Computed values

With DD-PBE0 on HSE06 geometries, we obtain for the S_C-Va_Si complex in 4H-SiC (4H polytype, charge 0, spin 1, on the hexagonal site of C and the hexagonal site of Si, about Cs symmetry, nucleus: Si with 4 C at 1.83 to 1.90 Å, 1.83 Å from the atom with the most spin, mean of 2 alike) a spin density integrated over the atom's Voronoi cell of 0.003 electrons.

Calculations on the point defect Ba_Hf in monoclinic HfO2 (charge -1, spin 1/2, about C1 symmetry, nucleus: Hf with 7 O at 2.02 to 2.32 Å, 2.12 Å from the atom with the most spin) with r²SCAN on HSE06 geometries (remark: this charge is never the stable one) yield a spin density integrated over the atom's Voronoi cell of 0.002 electrons.